(NH4)2MoO4 (C2/m) by r2SCAN+rVV10 -> density 2.34 g/cm³; vs expt.: (NH4)2MoO4 (phase not stated): density = 2.276 g/cm³ (298 K)
Pu5Os3 (I4/mcm) by r²SCAN -> density 17 g/cm³; vs expt.: density = 17.48 g/cm³ (W5Si3 type, X-ray density)
Ni3SnSe4 (C2) by r²SCAN -> density 5.94 g/cm³
C$_3$H$_6$MnN$_4$O$_4$ (Pca2$_1$) by r2SCAN+rVV10 -> density 2.18 g/cm³
SrNi$_3$Pd$_4$O$_{12}$ (Im$\bar{3}$) by r2SCAN+U -> density 6.88 g/cm³
Yb$_4$Mg$_3$H$_{14}$ (P$\bar{6}$2m) by r²SCAN -> density 5.95 g/cm³
YAlO$_3$ (R$\bar{3}$c) by r²SCAN -> density 5.39 g/cm³; vs expt.: YAlO3 (orthorhombic perovskite, Pnma): density = 5.35 g/cm³
La$_2$Rh$_4$PtGe$_3$ (P$\bar{4}$m2) by r²SCAN -> density 9.77 g/cm³
PbSe$_2$ (Pnnm) by r2SCAN+rVV10 (remark: elastically unstable) -> density 6.49 g/cm³
Sr2Au5Zn2 (P4/mmm) by r²SCAN -> density 11 g/cm³
Ca2Ni4AlSn3 (P-4m2) by r²SCAN -> density 6.13 g/cm³
AgBiCr$_4$O$_{14}$ (I4) by r²SCAN -> density 4.24 g/cm³
Sr$_2$Zn$_4$In$_3$Ge (P$\bar{4}$m2) by r²SCAN -> density 6.13 g/cm³
Rb4PaO5 (I4) by r²SCAN -> density 5.09 g/cm³
PtTi$_2$Se$_6$ (C2/m) by r2SCAN+rVV10 -> density 6.23 g/cm³
Er$_4$Si$_2$O$_7$S$_3$ (I4$_1$/amd) by r²SCAN -> density 6.88 g/cm³; vs expt.: density = 6.813 g/cm³ (tetragonal, from X-ray lattice parameters)
Sr$_2$TaMoO$_6$ (Fm$\bar{3}$m) by r2SCAN+U -> density 6.85 g/cm³
CoMnTe$_6$ (R$\bar{3}$) by r²SCAN -> density 6.93 g/cm³
C$_8$H$_{24}$Cl$_6$N$_2$Re (Fm$\bar{3}$m) by r2SCAN+rVV10 (remark: elastically unstable) -> density 1.71 g/cm³
VMn$_2$Si$_6$ (C222) by r²SCAN -> density 5.17 g/cm³
La$_2$Zn$_4$In$_3$Al (P$\bar{4}$m2) by r²SCAN -> density 6.84 g/cm³
TiCuAu (I4mm) by r²SCAN -> density 11.3 g/cm³
Sc$_2$Pt$_3$ (Fdd2) by r²SCAN -> density 12.9 g/cm³
Ca3AgO4 (Cmmm) by r²SCAN -> density 4.48 g/cm³
Sc$_2$Zn$_3$Al (Fmmm) by r²SCAN -> density 4.97 g/cm³
C$_{14}$H$_{10}$CdO$_6$ (P2/c) by r2SCAN+rVV10 -> density 2.08 g/cm³
YAg$_5$Te$_4$ (Immm) by r2SCAN+rVV10 (remark: elastically unstable) -> density 6.92 g/cm³
BiGaAl2O6 (C2/c) by r²SCAN -> density 5.66 g/cm³
Tl2Cd2(SO4)3 (P213) by r²SCAN -> density 5.43 g/cm³
Ba2RhSb (Amm2) by r2SCAN+rVV10 -> density 6.20 g/cm³
AgNi$_2$F$_6$ (P4$_2$/mnm) by r2SCAN+U -> density 5.14 g/cm³
BaAl$_2$O$_4$ (Ama2) by r²SCAN -> density 4.08 g/cm³; vs expt.: BaAl2O4 (P63): density = 3.99 g/cm³